DFT results

LaNi₄Si (space group Cmmm, No. 65)
functional: r²SCAN
ε_1 at 633 nm: -6.5
imaginary part of the dielectric function at 633 nm: 17

Ca2MgAu3Al4 (space group P-4m2)
functional: r²SCAN
ε_1 at 633 nm: -11
imaginary part of the dielectric function at 633 nm: 10

Ca₂Au₃Al₄Si (space group P4̄m2, No. 115)
functional: r²SCAN
ε_1 at 633 nm: -6.8
imaginary part of the dielectric function at 633 nm: 16

Sc₆Pd₅Sb (space group Cmmm, No. 65)
functional: r²SCAN
ε_1 at 633 nm: -2.6
imaginary part of the dielectric function at 633 nm: 8.4

Hf₂ZnIn (space group I4/mmm, No. 139)
functional: r²SCAN
ε_1 at 633 nm: -0.05
imaginary part of the dielectric function at 633 nm: 16

BaCa₂Zn₆ (space group P6/mmm, No. 191)
functional: r²SCAN
ε_1 at 633 nm: -14
imaginary part of the dielectric function at 633 nm: 7.7

ScInAl (space group P6̄m2, No. 187)
functional: r²SCAN
ε_1 at 633 nm: 1.5
imaginary part of the dielectric function at 633 nm: 18

ScZr₂Ru₅B₂ (space group P4/mbm, No. 127)
functional: r²SCAN
ε_1 at 633 nm: 7.9
imaginary part of the dielectric function at 633 nm: 17

Mn₂RhGe (space group F4̄3m, No. 216)
functional: r²SCAN
ε_1 at 633 nm: 3.6
imaginary part of the dielectric function at 633 nm: 15

SrAuAs2 (space group Cmcm)
functional: r²SCAN
ε_1 at 633 nm: 0.51
imaginary part of the dielectric function at 633 nm: 7.3

La3Pt4Zn7 (space group C2/m)
functional: r²SCAN
ε_1 at 633 nm: -8.7
imaginary part of the dielectric function at 633 nm: 18

YMg₂Pt₂ (space group I4/mmm, No. 139)
functional: r²SCAN
ε_1 at 633 nm: -7.0
imaginary part of the dielectric function at 633 nm: 14